Computed values

polar orthorhombic HfO2 (Pca21), Lu_Hf center, net spin 2 μB at charge +1 and 1 μB at charge 0 by DD-r2SCAN (remark: the same atoms are lower as another defect; such values missed their lab check) → vertical emission energy for radiative capture of an electron by the defect in charge state +1 4.71 eV, vertical photoionization energy for hole emission from charge state +1 2.17 eV